DFT results

| compound | space group | case | functional | result |
|---|---|---|---|---|
| Cs7Cd3Br13 | I4/mcm | - | r2SCAN and r2SCAN+rVV10 | static dielectric constant 7 |
| Sc5RbTe8 | C2/m | absolute temperature 300 K | r2SCAN+rVV10 | frequency below which heat is carried in 100 nm grains (50%) 55 cm-1; frequency below which heat is carried in 100 nm grains (90%) 198 cm-1 |
| KMgN2H3 | Pnma | free holes | HSE06 + SOC | Seebeck coefficient at 900 K (doping 1e+18 per cm³) 740 μV/K; Seebeck coefficient at 900 K (doping 1e+19 per cm³) 542 μV/K; Seebeck coefficient at 900 K (doping 1e+20 per cm³) 342 μV/K; Seebeck coefficient at 900 K (doping 1e+21 per cm³) 133 μV/K |
| delta-Ni3Nb | - | - | r²SCAN | rms displacement along one axis at 298 K (Nb) 0.061 Å; rms displacement along one axis at 298 K (Ni) 0.068 Å |